Crystal & Symmetry & Case & Functional & Result \\
\hline
HgCd2Te3 & Cc & - & perturbation theory (r²SCAN) & optical dielectric constant (AMSET input) 9.2 \\
Sc5Ga3(0 0 1) slab & C2/m & - & DFT (r2SCAN) & vacuum work function 3.2 eV \\
CdVO3 & Pnma & (111) surface & r²SCAN+rVV10 & surface energy per unit area 1.0 J/m2 \\
Ga4Al2O9 & P-3c1 & - & DFT (r2SCAN) & BTE-calculated LTC along the a axis at 300 K using r2SCAN 11.34 W m-1 K-1; component of the lattice thermal conductivity tensor along b at 300 K (DFT-r2SCAN, BTE) 11.34 W m-1 K-1; c-axis phonon thermal conductivity κ_ph at T = 300 K (Boltzmann transport equation, r²SCAN meta-GGA) 14.92 W m-1 K-1; MFP below which phonons contribute 50% of κ_lat at 300 K (r²SCAN, BTE) 89.4 nm; isotropic average of the lattice thermal conductivity tensor at 300 K without isotopic disorder (phonon Boltzmann equation, r2SCAN meta-GGA) 12.68 W m-1 K-1; 4-phonon to total scattering rate ratio for heat-carrying modes (phonon BTE, r2SCAN, 300 K) 4.5 % \\
ZnAlSbTe & R3m & - & Boltzmann equation in r²SCAN & max/min LTC anisotropy at 300 K (DFT-r2SCAN + BTE) 1.12; κ_lat along the lowest-conductivity axis (T = 300 K, BTE, r²SCAN) 14.38 W m-1 K-1; mode-averaged phonon linewidth normalized by frequency at 300 K with the r2SCAN meta-GGA 0.7 %; lattice thermal conductivity (κ_xx + κ_yy + κ_zz)/3 at 300 K (r2SCAN, BTE) 15.53 W m-1 K-1 \\
Zr5Si3 & I4/mcm & - & DFT (r2SCAN) & magnetic moment per atom 0.0 μB/atom \\
BaFe2As2 & I4/mmm & - & DFT (r2SCAN) & shear elastic modulus 36 GPa; elastic modulus (E) 90 GPa \\
Ni2FeSbO6 & R3 & - & r²SCAN+U & phonon mean free path at 50% cumulative lattice thermal conductivity at 300 K (BTE, r2SCAN+U) 77.2 nm; four-phonon contribution to the total scattering rate of heat-carrying phonons at 300 K (BTE, r2SCAN+U) 2.8 % \\